With r2SCAN+rVV10, we obtain for (C2H6OS)(CH2Cl2) (space group P-1, No. 2) a formation energy of -0.3 eV/atom. With r2SCAN meta-GGA, we obtain for PdAu3Al2 (space group C2/m, No. 12) a formation energy of -0.4 eV/atom.